{"compound": "Ga₃InN₃As", "space_group": "P3m1", "method": "WC", "remark": "doubtful: it includes the strain energy of another functional's geometry", "formation energy per atom [eV per atom]": -0.11}
{"compound": "In2SeBr2Cl2", "space_group": "Fmmm", "method": "r²SCAN", "formation energy per atom [eV per atom]": -0.61}
{"compound": "PtV₄", "space_group": "R-3m", "method": "GGA-PBEsol", "formation energy per atom [eV per atom]": -0.29}
{"compound": "Y₄Se₃SCl₄", "space_group": "Fmm2", "method": "MACE-MPA-0+D3(BJ) (machine-learned potential)", "formation energy per atom [eV per atom]": -2.23}
{"compound": "SbBiTeSe₂", "space_group": "Cm", "method": "LDA", "formation energy per atom [eV per atom]": -0.21}
{"compound": "RuNbTa", "space_group": "Fmmm", "method": "SevenNet-l3i5 (machine-learned potential)", "formation energy per atom [eV per atom]": -0.16}
{"compound": "Zn4STe3", "space_group": "Pmm2", "method": "SCAN", "remark": "doubtful: it includes the strain energy of another functional's geometry", "formation energy per atom [eV per atom]": -0.56}
{"compound": "ScAuAg2", "space_group": "P4mm", "method": "HSE", "formation energy per atom [eV per atom]": -0.37}
{"compound": "In₂Ga₃N₄Sb", "space_group": "Imm2", "method": "GGA-PBEsol", "formation energy per atom [eV per atom]": -0.14}
{"compound": "HgPb₄TeSe₄", "space_group": "I4/m", "method": "LDA", "remark": "doubtful: it includes the strain energy of another functional's geometry", "formation energy per atom [eV per atom]": -0.37}
{"compound": "Al₃PtPd₂", "space_group": "P4/mmm", "method": "r2SCAN+rVV10", "formation energy per atom [eV per atom]": -0.92}
{"compound": "YSi₂NbO₈", "space_group": "I-4m2", "method": "r²SCAN", "formation energy per atom [eV per atom]": -3.20}
{"compound": "BaCdLa2O5", "space_group": "Immm", "method": "r²SCAN", "formation energy per atom [eV per atom]": -2.87}
{"compound": "Cd3HgSe2Te2", "space_group": "P3m1", "method": "HSE", "formation energy per atom [eV per atom]": -0.56}
{"compound": "Sr₃GeO", "space_group": "Imma", "method": "r2SCAN+D3(BJ)", "formation energy per atom [eV per atom]": -1.65}
{"compound": "AlW₆Si", "space_group": "Pm-3", "method": "rev-vdW-DF2", "formation energy per atom [eV per atom]": -0.07}
{"compound": "WZrGe₂Si₂", "space_group": "C2/m", "method": "GGA-PBEsol", "formation energy per atom [eV per atom]": -0.32}
{"compound": "LaRhAl5", "space_group": "P4/mmm", "method": "PET-OMAD-S (machine-learned potential)", "formation energy per atom [eV per atom]": -0.53}
{"compound": "SnNi", "space_group": "P6₃/mmc", "method": "MACE-MPA-0 (machine-learned potential)", "formation energy per atom [eV per atom]": -0.25, "experiment": "SnNi (phase not stated): formation enthalpy = -62.7 kJ/mol (298 K)"}
{"compound": "Pt₂CaB₂C", "space_group": "I4/mmm", "method": "AM05", "remark": "doubtful: it includes the strain energy of another functional's geometry", "formation energy per atom [eV per atom]": -0.51}
{"compound": "LaAs2", "space_group": "P21/c", "method": "SevenNet-0 (machine-learned potential)", "formation energy per atom [eV per atom]": -1.07}
{"compound": "Zn₂GeSiAs₄", "space_group": "I-42m", "method": "vdW-DF3-opt2", "formation energy per atom [eV per atom]": -0.11}
{"compound": "Al4PAs2Sb", "space_group": "R3m", "method": "GGA-PBEsol", "formation energy per atom [eV per atom]": -0.35}
{"compound": "strontium hafnate (SrHfO₃)", "space_group": "R-3c", "method": "GGA-PBEsol", "formation energy per atom [eV per atom]": -3.42, "experiment": "SrHfO3 (Pnma): formation enthalpy = -426.26 kcal/mol (298 K)"}
{"compound": "PtLaI", "space_group": "P-3m1", "method": "rVV10", "formation energy per atom [eV per atom]": -1.49}
{"compound": "NiRhLu₂", "space_group": "P4/mmm", "method": "PET-OMat-S (machine-learned potential)", "formation energy per atom [eV per atom]": -0.73}
{"compound": "Sn₄CdS₅", "space_group": "I4", "method": "vdW-DF3-opt1", "formation energy per atom [eV per atom]": -0.59}
{"compound": "Sc₄Y", "space_group": "I4/mmm", "method": "GGA-PBEsol", "formation energy per atom [eV per atom]": 0.06}
{"compound": "AuCa₂N", "space_group": "R-3m", "method": "LDA", "formation energy per atom [eV per atom]": -0.95}
{"compound": "Sn₂ZrCaO₇", "space_group": "C2", "method": "LDA", "remark": "doubtful: it includes the strain energy of another functional's geometry", "formation energy per atom [eV per atom]": -2.63}
{"compound": "La2YFe2RuSi6", "space_group": "C2/m", "method": "PET-OMat-S (machine-learned potential)", "formation energy per atom [eV per atom]": -0.66}
{"compound": "PbNiPtCd", "space_group": "F-43m", "method": "r²SCAN", "formation energy per atom [eV per atom]": 0.04}